DFT results

Crystal, Space group, System, Functional, Remark, Result
V_O in a-Ga-Zn-O (Ga:Zn = 1:1), -, "mean over sites, Fermi level at the conduction band minimum, against ½O2", DD-PBE0, a learned potential made the glass; not checked against measurements, E_f (q = +2) 5.74 eV; E_f (q = 0) 3.89 eV
Al(C2H5)2Cl adsorbed on the Al/Sc-terminated Al3Sc(111) surface, -, -, RPBE//rev-vdW-DF2, the same calculation in rev-vdW-DF2 missed its lab check, "surface binding energy of the adsorbate, E_b (negative if bound) -0.51 eV; formation energy ΔE_f with respect to solid aluminum and gaseous CH4, HCl and H2 1.63 eV"
unsupported (110) nanosheet comprising 6 cationic layers of t-HfO2 (P42/nmc), -, "indexed on a 3.6 × 3.6 × 5.2 Å cell, at -3% biaxial strain, bare", LDA on r2SCAN+rVV10 geometries, not checked against measurements, "parent-crystal energy at the film's strain, referenced to the bulk monoclinic P21/c phase at zero strain 150.7 meV per cation"
reaction Mo(CH2CHCH2)(Cp)* → Mo(Cp)* + CH2CHCH2* on Mo(110), -, -, rev-vdW-DF2, this method missed its lab check, activation energy (E_a) relative to the adsorbed reactant state 0.58 eV
Al7BN8, Cm, "H on N's site, an ordered alloy, on the 2a site with 1 B + 3 Al neighbours at a mean 1.83 Å", r2SCAN, -, "number of unpaired electrons per defect of charge +2 0.0; number of unpaired electrons per defect of charge 0 0.0; number of unpaired electrons per defect of charge -1 1; number of unpaired electrons per defect of charge -2 0.0; H site-projected magnetic moment inside the PAW augmentation sphere, defect charge -1 0.00 μ_B"
reaction H2O* + O* → 2 OH* on Ru(0001) precovered with 9.8 CO per nm², -, 1.02 nm² cell, r2SCAN+rVV10//rev-vdW-DF2, the same calculation in rev-vdW-DF2 missed its lab check on clean surfaces' barriers, "transition-state energy relative to the separately adsorbed reactants 0.68 eV; reverse barrier referenced to the products adsorbed separately 0.70 eV; TS energy shift, covered minus clean surface, gas-referenced 0.14 eV"
reaction Rh(CH2CHCHCH)(Cp)* → Rh(Cp)* + CH2CHCHCH* on Rh(111), -, -, RPBE//rev-vdW-DF2, -, activation energy (E_a) relative to the adsorbed reactant state 0.16 eV
niobium phosphide (NbP), I41md, "unsupported Ø 0.78 nm nanowire with [110] axial orientation, made, 14 atoms per repeat, as Nb7P7", PBEsol on rescaled r2SCAN geometries, this method missed its lab check on elements' work functions, electron work function 4.07 eV
rhombohedrally stacked 3L-GaSe in the AbbA BccB CaaC configuration, -, "sites lettered from the bottom, anions in capitals", HSE06 on r2SCAN+rVV10 geometries, not checked against measurements, calculated electronic band gap 2.2 eV
"hydroxyl-terminated α-Al2O3(0001) (bridging OH, 15.3 nm⁻²)", -, "ordered monolayer of the aminosilane C16H21NSi (O-H* + R-SiMe2(NMe2) → O-SiMe2R* + HNMe2, R = biphenyl-4-yl)", rev-vdW-DF2, "not checked against measurements; a small difference, which magnifies errors; at one density or more, includes a rearrangement of the surface", differential reaction energy per molecule from 2.56 to 3.41 molecules/nm² (negative = favorable) 2.7 eV
gas-phase insertion pathway from SiH2Cl2 + SiCl2 to SiHCl2SiHCl2, -, -, ωB97X-D3(BJ), -, internuclear separation of the reacting Si–H bond in the first reactant 1.47 Å; MBO(Si–H) for the reacting bond in the first reactant 0.94; Si Hirshfeld charge (first reactant) 0.35 e
neutral Pt atom interacting with a neutral Au atom in vacuum, -, lowest electronic state found, scalar-relativistic r2SCAN, -, excitation energy from the lowest to the next electron configuration found at 2.2 Å 0.01 eV; excitation energy from the lowest to the next electron configuration found at 2.4 Å 0.03 eV